[r²SCAN] NdNiGe2 [Cmcm], (131) surface, no spin: surface energy = 1.14 J/m²
[r²SCAN] AlSiCN [Pmn21], (120) surface: surface energy = 2.59 J/m²
[r²SCAN] Ag2MgGeS4 [Pc, No. 7], (032)-oriented surface (remark: perhaps lowered by a distortion): surface energy = 0.40 J/m²
[r²SCAN] ZnSnSbP [Cc, No. 9], (110)-oriented surface (remark: may be polar): surface energy = 0.62 J/m²